crystal  space group  system  theory  remark  result  observed
ZrCrAs2  P-3m1  -  r2SCAN  -  magnetization M 0.0 μ_B/atom  -
ZnRhF6  R-3  -  r²SCAN with spin-orbit coupling, self-consistent  hardly tested for such a crystal  self-consistent r2SCAN magnetocrystalline anisotropy constant K -8.89 MJ/m³; magnetocrystalline anisotropy energy per magnetic site in r2SCAN with self-consistent spin-orbit coupling -5.421 meV  -
RbAg2FeV2O8  P-3  -  r²SCAN+U  -  bipolar energy splitting 0.00 eV  -
CuCdAlS3  Cm  -  HSE06 with spin-orbit coupling  -  calculated VBM–CBM gap 1.9 eV  -
Ca2Mn2C3  C2/m  -  PBEsol+DMFT at 600 K with a fixed double counting, paramagnetic  -  paramagnetic DMFT band gap 0.0 eV; correlation-induced mass enhancement calculated with DMFT 1.27; electronic specific heat coefficient γ per formula unit from dynamical mean-field theory 13.3 mJ/(mol K²); largest equal-time local moment ⟨m_z²⟩^(1/2) from dynamical mean-field theory (DMFT) 1.88 μB; maximum persistent local moment μ_loc (one Cartesian component, paramagnetic DMFT) 0.29 μB  -
TiTaRu2  Fm-3m  -  PBEsol+DMFT at 600 K with a fixed double counting  -  percentage of magnetic-ion-derived states at the poorer edge of the DMFT gap Eg, reported as 0 if Eg is zero or set by a wide band 0.00 %  -
hcp Mn  -  spin polarization neglected  r2SCAN  -  volumetric mass density 8.76 g/cm³; cohesive energy of the solid 2.69 eV per atom; electronic DOS g(EF) 1.205 per eV per atom  Mn (body-centred cubic): density 7.43 g/cm³; Mn (cubic): cohesive energy 2.92 eV per atom
KCu4P2  R-3m  spin polarization neglected  r2SCAN  -  average volume per atom 17 Å³ per atom  -
Ag2S3  C2/c  light: 405, lifetime: 1, gap: HSE06, bands: semilocal  AMSET (on r²SCAN's bands)  relaxed again to a b axis 11% shorter than its try's  electron mobility (μe) of the cell's absorber 11.7 cm² V⁻¹ s⁻¹; hole mobility in the cell 10.5 cm² V⁻¹ s⁻¹  -
In3GaAs4  P-43m  -  r²SCAN+rVV10  -  volumetric mass density 5.16 g/cm³; decomposition energy ΔEd (compound minus competing phases) 287 meV/atom; cohesive energy of the solid 3.00 eV per atom; electronic DOS g(EF) 0.04 per eV per atom  -
Mn8Ge(100)  I4/mmm  -  r2SCAN  -  surface energy σ 1.7 J/m²  -
LiMnFeO4(110)  Imma  -  r²SCAN+U  -  surface energy σ 1.1 J/m²  -
Sc3RuSi3  Pnma  -  r2SCAN  -  E_f -0.9 eV per atom  -
LaPt2GaSi  P4/nmm  -  r2SCAN  -  magnetization M 0.0 μ_B/atom  -
Sr2Ca2P2O  I4/mmm  -  r2SCAN  -  magnetization M 0.0 μ_B/atom  -
CsSbSe2  P21/c  -  r2SCAN  -  calculated VBM–CBM gap 1.6 eV  -